Simulation summary

[rev-vdW-DF2//r²SCAN+rVV10] NiAl(110) with 9.7 F per nm² on its terrace, etch step *NiF + *F → NiF2(g) (the Ni is an adatom, and takes F from the terrace), 0.92 nm² cell (remark: not checked against measurements; its electronic state is in doubt; other bonds change too): ΔE_r for forming the adsorbed products, before they desorb = -0.57 eV
[ωB97X-D3(BJ)] gaseous Mo(C6H6)(CO)2⁺, doublet, cation of: (benzene)dicarbonylmolybdenum: ZPE correction = 3.257 eV
[optB88-vdW//r²SCAN+rVV10] amorphous Al2O3 with 7.2 OH per nm², Mo(CO)6 adsorbed on a full inhibitor layer of 2,2,6,6-tetramethyl-3,5-heptanedione (enol) (bound by Hthd + OH* → C11H19O2* + H2O; 1.8 per nm²), 1.11 nm² cell (remark: not checked against measurements; one patch of a glass that a learned potential made; the slab has a lower form): adsorption energy of the intact molecule, negative when bound = -0.54 eV
[r²SCAN+rVV10] amorphous SiO2 with 4.1 OH/nm², reaction [C11H19O2]* + HfCl4 → Cl* + [C11H19O2]HfCl3 at a full inhibitor layer of 2,2,6,6-tetramethyl-3,5-heptanedione (enol) (bound by Hthd + OH* → C11H19O2* + H2O; 1.4 per nm²), 1.45 nm² cell (remark: not checked against measurements; an unconfirmed saddle; one patch of a glass that a learned potential made; the reference layer relaxed to a lower form; the slab has a lower form): energy of the transition state with respect to the separated reactants = 1.29 eV, activation barrier from the adsorbed state = 2.31 eV
[HSE06 hybrid DFT] diamond cubic Si (Fd-3m), Pt on Si's site next to interstitial C, charge +1, spin 1/2, about Cs symmetry, nucleus: Si with 1 C at 1.81 Å, 3 Si at 2.34 to 2.44 Å and 1 Pt at 2.45 Å, 1.81 Å from the atom with the most spin (remark: the isotropic part lacks core polarization): A_iso(²⁹Si) = 34.5 MHz, silicon-29 dipolar hyperfine coupling constant (A∥ − A_iso)/2 = -1.58 MHz
[rev-vdW-DF2] adlayer of CH3O on the Si-terminated (111) surface of NiSi2, 1.15 nm² cell (remark: not checked against measurements; the surface itself rearranges; at best metastable in rev-vdW-DF2; may be far too high, as forms that rebuild the surface were set aside): average formation energy per adsorbate at a coverage of 12.2 nm⁻², relative to gas-phase CH4, H2O and H2 = 0.78 eV
[r2SCAN meta-GGA] TaN (P-6m2), WC-type structure, in shear on (11-22) along [11-2-3], other stresses relaxed: relative volume change at 1.4% shear strain = 0.1 %, relative volume change at 3.5% shear strain = 0.2 %, relative volume change at 7% shear strain = 0.6 %, relative volume change at 10.5% shear strain = 1.0 %, relative volume change at 14% shear strain = 1.5 %, relative volume change at 17.5% shear strain = 2.1 %
[r²SCAN-D4//ωB97X-D3(BJ)] gas-phase dissociative electron attachment e⁻ + GeCl4(PMe3) → GeCl4⁻ + PMe3 (remark: not checked against measurements): thermodynamic threshold (T = 0 K) = -1.59 eV
[r²SCAN-D4//ωB97X-D3(BJ)] dissociative electron capture by gaseous GeHF2 to give GeF2⁻ and atomic hydrogen (remark: not checked against measurements): thermodynamic threshold (T = 0 K) = 0.29 eV
[harmonic transition-state theory on r²SCAN+rVV10//rev-vdW-DF2] elementary step MoO* → Mo* + O* on Mo(110) in the presence of 7.1 preadsorbed C* per nm², 1.12 nm² cell (remark: the same calculation in rev-vdW-DF2 missed its lab check on clean surfaces' barriers; the surface itself rearranges; the layer rearranges into a lower form than its reference; the layer has a lower arrangement that the search missed; the layer rearranges into a higher form than its reference, and a lower one may exist; the search may have missed a lower arrangement of the layer; may include a further rebuilding of the surface; only an estimate, as no saddle converged): lg(k_rev/s⁻¹) at 300 °C, site-normalised, unit coverages = 3.1
[scalar-relativistic r²SCAN] an isolated pair of neutral P and Ge atoms, lowest electronic state found, positive if the Ge end is positive: dipole moment at R = 1.1 Å = 0.02 D, dipole moment at R = 1.2 Å = 0.13 D, dipole moment at R = 1.3 Å = 0.31 D, dipole moment at R = 1.4 Å = 0.51 D, dipole moment at R = 1.5 Å = 0.69 D, dipole moment at R = 1.6 Å = 0.85 D
[LAK on r²SCAN geometries] low-density amorphous InGaZnO4 (4.75 g/cm³), O atom (bonded to 1 In, 1 Ga and 1 Zn; 1.68 Å from the defect) at interstitial H (charge +1; as a hydroxyl; nearest metals In at 2.5 Å, In at 2.5 Å, Zn at 2.6 Å, In at 2.7 Å and In at 2.7 Å) (remark: such values missed their lab check; a learned potential made the glass): oxygen-17 quadrupolar coupling C_Q = 4.27 MHz